Calculated properties

formula	space group	theory	calculated lowest direct bandgap [eV]
triclinic C6H8N3O5Re	P-1, no. 2	optB86b-vdW	3.296